Compound, System, Functional, Remark, "Decadic logarithm of the rate per available site in 1/s, from the gas phase over the barrier, at 1 Torr and 1000 °C", log10 of the rate constant in s⁻¹ from the adsorbed state at 400 °C, log10 of the rate constant in s⁻¹ from the adsorbed state at 600 °C, log10 of the rate constant in s⁻¹ from the adsorbed state at 800 °C, log10 of the rate constant in s⁻¹ from the adsorbed state at 1000 °C
clean Si(001)-(2×1), "reaction SiH2I2(g) → SiH2I* + I* (dissociative adsorption; the two halves go to neighbouring atoms of two dimers in one row) at whichever two nearby dimer atoms give the lowest path (bare Si and bare Si), A = 2.36 nm² per surface cell", transition-state theory on HSE06-D3(BJ)//r2SCAN+rVV10, "r2SCAN+rVV10 missed its lab check on barriers; a lower path may exist; a state with two lone dangling bonds may have a lower, spin-polarized form", 4.0, 11.3, 11.6, 11.7, 11.9